Task: estimate the LDA result for Zr_U in URu2Si2 (space group C2/m) (1/6 substitution).
Answer: density of states within about 0.4 eV of the Fermi level 1.246 states/eV per atom, spin polarisation near the Fermi level 10.08 %, net spin moment of the cell 1.289 μB and largest spin moment on one atom 1.404 μB

Task: estimate the SCAN+rVV10 result for PdAl3 (space group Pnma).
Answer: density of states within about 0.4 eV of the Fermi level 0.272 states/eV per atom

Q: What does HSE06+D3(BJ) give for Sb substituting for Te (site 4 of 4) in HfZr3Se4Te4 (space group Cm) (25% Sb)?
A: The density of states within about 0.4 eV of the Fermi level is 0.211 states/eV per atom.

Task: estimate the PBEsol result for neutral V_Pt (next to 4 Al, 4 Pd and 4 Ti) in Ti2MnPt2PdAl2 (space group P-4m2) (32-atom supercell).
Answer: density of states within about 0.4 eV of the Fermi level 0.506 states/eV per atom

Q: What does r²SCAN+rVV10 give for SrMgAl4 (space group P-3m1) (remark: doubtful)?
A: The density of states within about 0.4 eV of the Fermi level is 0.465 states/eV per atom.

Q: What does r2SCAN give for Ca3Sn5 (space group Cmcm)?
A: The density of states within about 0.4 eV of the Fermi level is 0.363 states/eV per atom, the shear modulus (Hill average) is 19.67 GPa, the Young's modulus (Hill average) is 50.63 GPa, the Poisson's ratio (Hill average) is 0.287, the longitudinal speed of sound in a polycrystal is 3.545 km/s and the transverse speed of sound in a polycrystal is 1.938 km/s.

Q: What does HSE06 give for neutral V_Sr (site 2 of 3) in ordered Sr4.5Ca0.5Si3 (space group C2/m) (32-atom supercell)?
A: The density of states within about 0.4 eV of the Fermi level is 0.456 states/eV per atom.

Q: What does HSE06 give for neutral Ta_i in Y2TaNbSi2 (space group P-4m2) (24-atom supercell)?
A: The density of states within about 0.4 eV of the Fermi level is 0.499 states/eV per atom.

Q: What does HSEsol give for Ca_Y (12-fold site) in Y2Pt5Si2 (space group P4/mmm) (1/8 substitution)?
A: The density of states within about 0.4 eV of the Fermi level is 0.315 states/eV per atom.

Task: estimate the SOGGA11 result for Ge_Pt in 1T-PtTe2 (1/9 substitution) (remark: doubtful: it relaxed to a cell whose proportions differ from the given one's by over 8%).
Answer: density of states within about 0.4 eV of the Fermi level 0.391 states/eV per atom

Task: estimate the r²SCAN+SOC result for ScAlGe (space group P4/nmm).
Answer: density of states within about 0.4 eV of the Fermi level 0.468 states/eV per atom

Task: estimate the TM result for FeAl6 (space group Cmcm).
Answer: density of states within about 0.4 eV of the Fermi level 0.334 states/eV per atom